La2CrCu3P4 (P-4m2), on the lattice of La2CrIr3P4 by rMGGAC => spin polarisation near the Fermi level -5.86 %, largest spin moment on one atom 3.860 μB
LaEuMn2O6 (P4/mmm) by PBEsol => spin polarisation near the Fermi level 81.07 %, largest spin moment on one atom 6.421 μB
YRu3AlSb (P-6m2) by PBEsol => spin polarisation near the Fermi level -1.95 %, largest spin moment on one atom 0.114 μB
Gd2Cu2In (P4/mbm) by HSE12s (remark: doubtful) => spin polarisation near the Fermi level 12.65 %
Co8InSiAl6 (Fmmm), spins alternating (010) planes by PBEsol (remark: doubtful) => spin polarisation near the Fermi level 9.02 %
Cs2NaVI6 (P-3m1) by WC => spin polarisation near the Fermi level 100 %, largest spin moment on one atom 1.992 μB
Eu2Rh2Al8SiGe3 (I4mm), at 16 GPa by PBEsol (remark: doubtful) => spin polarisation near the Fermi level 61.13 %
GaCoF6 (R-3) by PBEsol+U => spin polarisation near the Fermi level -100 %, largest spin moment on one atom 3.300 μB
Lu2Fe2O3Se2 (I4/mmm), at the lattice parameters of Pr2Fe2O3Se2 by PBEsol => spin polarisation near the Fermi level -31.02 %, largest spin moment on one atom 2.963 μB
CoPt7 (Fm-3m), +2% (001) biaxial strain by HSE06 => spin polarisation near the Fermi level -15.99 %, largest spin moment on one atom 2.537 μB
Ni2CoTaO6 (R3) by r2SCAN => spin polarisation near the Fermi level -96.63 %, largest spin moment on one atom 2.880 μB
RbTlRuF6 (F-43m), at the lattice parameters of KTlRuF6 by r2SCAN => spin polarisation near the Fermi level -100 %, largest spin moment on one atom 1.541 μB
ordered VS0.5Se1.5 (Pmn21) by TASK => spin polarisation near the Fermi level 81.39 %, largest spin moment on one atom 1.505 μB
Fe3C (iron carbide) (R-3c), magnetic ordering: UUD by PBEsol => spin polarisation near the Fermi level 9.55 %, largest spin moment on one atom 1.672 μB
Rh4Co4Hg4Al3Ga (P-43m), at 3 GPa by PBEsol => spin polarisation near the Fermi level -16.01 %, largest spin moment on one atom 0.210 μB
KPrS2 (R-3m), -1.6% (0001) biaxial strain by PBEsol => spin polarisation near the Fermi level 100 %, largest spin moment on one atom 1.899 μB
WCoPt2 (I4/mmm), ferromagnetic by SOGGA11 => spin polarisation near the Fermi level -21.26 %, largest spin moment on one atom 0.465 μB
CuCrO4 (copper chromate) (Cmcm), [100] axis strained by +1.6%, remaining dimensions unchanged by r2SCAN => spin polarisation near the Fermi level -94.43 %, largest spin moment on one atom 0.653 μB, energy relative to the unstrained cell 1.407 meV/atom, uniaxial stress, positive in tension 2.865 GPa
IrTl2PO8 (Cmmm) by LDA (remark: doubtful: the smearing may have much effect on the result) => spin polarisation near the Fermi level 4.30 %, largest spin moment on one atom 0.318 μB
UFe2Ge2 (I4/mmm), +2% uniaxial strain along [001] by PBEsol => spin polarisation near the Fermi level 52.43 %, uniaxial stress, positive in tension 3.350 GPa
Mn3Pt (Pm-3n), magnetic ordering: UUD by PBEsol => spin polarisation near the Fermi level 19.80 %, largest spin moment on one atom 2.328 μB, energy relative to the parallel start -53.53 meV per Mn atom [expt.: Mn3Pt (cubic, Pm-3m): ordered moment 3 μB (for Mn, 77 K)]
MnWP2 (P63/mmc) by r2SCAN-L (remark: doubtful) => spin polarisation near the Fermi level -23.10 %
ordered RbMo0.5W0.5Cl6 (R-3m) by TM => spin polarisation near the Fermi level 75.15 %, largest spin moment on one atom 1.185 μB
MnCo3Ga2 (P-3m1), -1.2% uniaxial strain along [1-100] by r2SCAN (remark: doubtful) => spin polarisation near the Fermi level 18.42 %
Na2ScTiSe4 (P2/m) by r2SCAN => spin polarisation near the Fermi level 99.98 %, largest spin moment on one atom 0.859 μB
Co3Si2 (P4/mmm) by r2SCAN (remark: doubtful) => spin polarisation near the Fermi level -27.23 %
Ta3MnFe2 (P4/mmm) by PBEsol => spin polarisation near the Fermi level 61.03 %, shear modulus (Hill average) 87.50 GPa, Young's modulus (Hill average) 234.7 GPa, elastic constant C11 400.1 GPa, elastic constant C12 165.6 GPa, elastic constant C13 181.4 GPa
pyrochlore Y2V2O7, at p = 6 GPa by PBEsol => spin polarisation near the Fermi level 97.38 %, largest spin moment on one atom 0.998 μB
Ti2VCr2N5 (R3m) by PBEsol => spin polarisation near the Fermi level -6.09 %, largest spin moment on one atom 2.221 μB
TaMoCo4 (P-3m1) by PBEsol => spin polarisation near the Fermi level -3.17 %, shear modulus (Hill average) 122.4 GPa, elastic constant C11 470.3 GPa, elastic constant C12 173.3 GPa, elastic constant C13 176.8 GPa, elastic constant C33 478.4 GPa
W2ReTe4Se2 (P3m1) by r2SCAN+rVV10 (remark: doubtful) => spin polarisation near the Fermi level 9.20 %, largest spin moment on one atom 0.271 μB
VSn2S3Te2Se (Cm), at the lattice parameters of TaSn2S3Te2Se by LDA => spin polarisation near the Fermi level 51.83 %, largest spin moment on one atom 0.955 μB